amorphous SiO2 with 4.1 OH per nm², C atom (in C4H10AlO; bonded to 3 H and Al) of reacted AlMe2(OiPr) (split into C4H10AlO (on O) and CH3 (on Si)), coverage 0.69 per nm² by PBEsol ΔSCF on r²SCAN+rVV10 geometries (remark: its lab check passed, but had no case like this; one small patch, and a learned potential made the glass; the surface is metastable, as it has a lower form; other products may be lower) → C 1s core-level binding energy (CLBE, from the surface's pre-adsorption vacuum level, aligned to one measured peak) 289.69 eV